Simulation summary

Calculations on In₂ThBr₆ in C2/c, No. 15 with r²SCAN+rVV10 yield a bulk modulus B of 21 GPa.

With r²SCAN, we obtain for CaNiGe₂Si in I4mm, No. 107 a bulk modulus B of 93 GPa.

With r²SCAN, we obtain for Hf₂Ni₂Ir₄B in I4/mmm, No. 139 a bulk modulus B of 261 GPa.

With r²SCAN, we obtain for MgPt₂Zn in P4/mmm, No. 123 a bulk modulus B of 166 GPa.